Calculated properties

r2SCAN+U run on AgNi2RuO6 (space group R3, rhombohedral) finished: effective density of valence states at 300 K = 1.8e+20 per cm³, distance to the next valence band of its spin = 0.15 eV, distance to the valence top of the other spin = 0.19 eV
r2SCAN meta-GGA run on MnAu5 (space group P-62m, hexagonal) (remark: metallic, and in good metals electrons carry most of the heat) finished: bulk over shear modulus = 5.20, longitudinal sound speed = 3.26 km/s, transverse sound speed = 1.28 km/s, mean sound speed = 1.45 km/s, Debye temperature = 167 K, minimum lattice thermal conductivity = 0.48 W/(m K)
r2SCAN meta-GGA run on Mn2Pd3Au4 (space group C2/m, monoclinic) finished: largest spin moment within a sphere = 4.22 μB
r2SCAN+rVV10 run on Na3Ba3Sb2As (space group P-62m) finished: electron density of states mass = 0.34 m_e, effective density of conduction states at 300 K = 4.9e+18 per cm³, distance to the next conduction band = 0.35 eV, hole mass = 0.36 m_e, hole density of states mass = 0.50 m_e, effective density of valence states at 300 K = 8.8e+18 per cm³